Calculated properties

CH2NCCH(ads) → CHCNCH(ads) + H(ads) on the Ru(10-11) surface | harmonic transition-state theory on r²SCAN+rVV10//rev-vdW-DF2 (remark: the same calculation in rev-vdW-DF2 missed its lab check on barriers) | lg(k_fwd/s⁻¹) at 200 °C: 7.2 | lg(k_fwd/s⁻¹) at 300 °C: 8.3 | lg(k_fwd/s⁻¹) at 400 °C: 9.1 | base-10 logarithm of the per-site reverse rate constant in s⁻¹ at 300 °C and unit coverages: 6.7 | log10 of the reaction probability per gas-surface collision at 300 °C: 0.0
reaction Ir(acac)* + H* → Ir* + Hacac* on Ir(211), Hacac: acetylacetone (enol), acac: acetylacetonate | harmonic transition-state theory on RPBE//rev-vdW-DF2 (remark: a much lower path may exist; DFT didn't follow the whole path) | log10 of the forward rate constant in site⁻¹ s⁻¹ at 200 °C and unit coverages: -0.7 | log10 of the forward rate constant in site⁻¹ s⁻¹ at 300 °C and unit coverages: 1.8 | log10 of the forward rate constant in site⁻¹ s⁻¹ at 400 °C and unit coverages: 3.5 | base-10 logarithm of the per-site reverse rate constant in s⁻¹ at 300 °C and unit coverages: 7.1
surface reaction Al(CH3)3Cl* → Al(CH3)3* + Cl* on the Al-terminated γ-TiAl(110) surface | harmonic transition-state theory on rev-vdW-DF2 (remark: this method missed its lab check on barriers; only an estimate, as no saddle converged) | lg(k_fwd/s⁻¹) at 200 °C: 8.7 | lg(k_fwd/s⁻¹) at 300 °C: 9.4 | lg(k_fwd/s⁻¹) at 400 °C: 9.9 | base-10 logarithm of the per-site reverse rate constant in s⁻¹ at 300 °C and unit coverages: 7.6
CH2C* + O* -> CHC* + OH* on W (110) | harmonic transition-state theory on optB88-vdW//rev-vdW-DF2 (remark: the same calculation in rev-vdW-DF2 missed its lab check on barriers; a lower path, on which other bonds change too, may exist) | log10 of the forward rate constant in site⁻¹ s⁻¹ at 200 °C and unit coverages: -2.5 | log10 of the forward rate constant in site⁻¹ s⁻¹ at 300 °C and unit coverages: 0.2 | log10 of the forward rate constant in site⁻¹ s⁻¹ at 400 °C and unit coverages: 2.1 | base-10 logarithm of the per-site reverse rate constant in s⁻¹ at 300 °C and unit coverages: 2.3
elementary step Co(C2H4)* + * → Co* + C2H4* on Co(0001) | harmonic transition-state theory on r²SCAN+rVV10//rev-vdW-DF2 (remark: the same calculation in rev-vdW-DF2 missed its lab check on barriers; the saddle has no imaginary mode on a rigid slab) | lg(k_fwd/s⁻¹) at 200 °C: 8.7 | lg(k_fwd/s⁻¹) at 300 °C: 9.1 | lg(k_fwd/s⁻¹) at 400 °C: 9.4 | base-10 logarithm of the per-site reverse rate constant in s⁻¹ at 300 °C and unit coverages: 10.2
CH3CCHC(CH3)O* dissociation to CH3CCH* + CH3CO* on CoSi2(111)-Si | harmonic transition-state theory on optB88-vdW//rev-vdW-DF2 (remark: the same calculation in rev-vdW-DF2 missed its lab check on barriers) | lg(k_fwd/s⁻¹) at 200 °C: 6.0 | lg(k_fwd/s⁻¹) at 300 °C: 7.1 | lg(k_fwd/s⁻¹) at 400 °C: 7.9 | base-10 logarithm of the per-site reverse rate constant in s⁻¹ at 300 °C and unit coverages: 5.4
reaction W((CH3)3CN)(N(CH3)2)2* → W((CH3)3CN)(N(CH3)2)* + N(CH3)2* on Si-terminated tetragonal WSi2(112) | harmonic transition-state theory on r²SCAN+rVV10//rev-vdW-DF2 (remark: the same calculation in rev-vdW-DF2 missed its lab check on barriers; the barrier may be too low, as DFT didn't follow the whole path) | lg(k_fwd/s⁻¹) at 200 °C: 11.3 | lg(k_fwd/s⁻¹) at 300 °C: 11.6 | lg(k_fwd/s⁻¹) at 400 °C: 11.8 | base-10 logarithm of the per-site reverse rate constant in s⁻¹ at 300 °C and unit coverages: 4.3
the reaction Ta(N(CH3)2)5* → Ta(CH3NCH2)(N(CH3)2)4* + H* on Al-terminated Al3Ta(110) | harmonic transition-state theory on RPBE//rev-vdW-DF2 (remark: the barrier may be too low, as DFT didn't follow the whole path; the reactant is unbound in this method, so this means little) | lg(k_fwd/s⁻¹) at 200 °C: 1.6 | lg(k_fwd/s⁻¹) at 300 °C: 3.6 | lg(k_fwd/s⁻¹) at 400 °C: 5.0
CH3CH(CH3)OH(ads) → CH3C(CH3)OH(ads) + H(ads) on the Mo(110) surface | harmonic transition-state theory on RPBE//rev-vdW-DF2 | lg(k_fwd/s⁻¹) at 200 °C: 2.6 | lg(k_fwd/s⁻¹) at 300 °C: 4.4 | lg(k_fwd/s⁻¹) at 400 °C: 5.7 | base-10 logarithm of the per-site reverse rate constant in s⁻¹ at 300 °C and unit coverages: 5.3 | log10 of the reaction probability per gas-surface collision at 300 °C: -11.7
reaction chain-C6* → 2 CCC* on Al/Ni-terminated NiAl(110), chain-C6: a chain of bare carbon atoms | harmonic transition-state theory on rev-vdW-DF2 (remark: this method missed its lab check on barriers) | lg(k_fwd/s⁻¹) at 200 °C: -3.0 | lg(k_fwd/s⁻¹) at 300 °C: -0.4 | lg(k_fwd/s⁻¹) at 400 °C: 1.4 | base-10 logarithm of the per-site reverse rate constant in s⁻¹ at 300 °C and unit coverages: 6.6
SiH3N(CH3)2(ads) → SiH2N(CH3)2(ads) + H(ads) on Si-terminated NiSi2(111) | harmonic transition-state theory on r²SCAN+rVV10//rev-vdW-DF2 (remark: the same calculation in rev-vdW-DF2 missed its lab check on barriers) | lg(k_fwd/s⁻¹) at 200 °C: 9.2 | lg(k_fwd/s⁻¹) at 300 °C: 9.7 | lg(k_fwd/s⁻¹) at 400 °C: 10.0 | base-10 logarithm of the per-site reverse rate constant in s⁻¹ at 300 °C and unit coverages: 4.9 | log10 of the reaction probability per gas-surface collision at 300 °C: -0.2
SiH4* + Br* → SiH3* + HBr* on the Si-terminated C49-TiSi2(021) surface (lattice parameters a < c < b) | harmonic transition-state theory on r²SCAN+rVV10//rev-vdW-DF2 (remark: the same calculation in rev-vdW-DF2 missed its lab check on barriers; DFT didn't follow the whole path) | log10 of the forward rate constant in site⁻¹ s⁻¹ at 200 °C and unit coverages: 3.8 | log10 of the forward rate constant in site⁻¹ s⁻¹ at 300 °C and unit coverages: 5.3 | log10 of the forward rate constant in site⁻¹ s⁻¹ at 400 °C and unit coverages: 6.4 | base-10 logarithm of the per-site reverse rate constant in s⁻¹ at 300 °C and unit coverages: 10.2
reaction (MeCp)* + O* → cyclo[C(CH2)CHCHCHCH]* + OH* on Pt(111) | harmonic transition-state theory on RPBE//rev-vdW-DF2 (remark: the barrier may be too low, as DFT didn't follow the whole path) | log10 of the forward rate constant in site⁻¹ s⁻¹ at 200 °C and unit coverages: 4.6 | log10 of the forward rate constant in site⁻¹ s⁻¹ at 300 °C and unit coverages: 6.0 | log10 of the forward rate constant in site⁻¹ s⁻¹ at 400 °C and unit coverages: 7.0 | base-10 logarithm of the per-site reverse rate constant in s⁻¹ at 300 °C and unit coverages: 4.0
reaction Ti(N(CH3)2)2(NH2)(Cp)* + H* → Ti(N(CH3)2)(NH2)(Cp)* + HN(CH3)2* on N/Ti-terminated TiN(100) | harmonic transition-state theory on rev-vdW-DF2 (remark: this method missed its lab check on barriers) | log10 of the forward rate constant in site⁻¹ s⁻¹ at 200 °C and unit coverages: 2.3 | log10 of the forward rate constant in site⁻¹ s⁻¹ at 300 °C and unit coverages: 4.2 | log10 of the forward rate constant in site⁻¹ s⁻¹ at 400 °C and unit coverages: 5.6 | base-10 logarithm of the per-site reverse rate constant in s⁻¹ at 300 °C and unit coverages: -6.0
the reaction CH3OH* → CH2OH* + H* on Rh(111) precovered with 3.0 CH2CHCH2 per nm², 1.01 nm² cell | harmonic transition-state theory on RPBE//rev-vdW-DF2 (remark: the reactant is unbound in this method, so this means little) | lg(k_fwd/s⁻¹) at 200 °C: 1.3 | lg(k_fwd/s⁻¹) at 300 °C: 3.1 | lg(k_fwd/s⁻¹) at 400 °C: 4.3
SiHI2(ads) → SiI2(ads) + H(ads) on Si-terminated Mo3Si(110) | harmonic transition-state theory on r²SCAN+rVV10//rev-vdW-DF2 (remark: the same calculation in rev-vdW-DF2 missed its lab check on barriers) | lg(k_fwd/s⁻¹) at 200 °C: 7.6 | lg(k_fwd/s⁻¹) at 300 °C: 8.6 | lg(k_fwd/s⁻¹) at 400 °C: 9.2 | base-10 logarithm of the per-site reverse rate constant in s⁻¹ at 300 °C and unit coverages: 10.7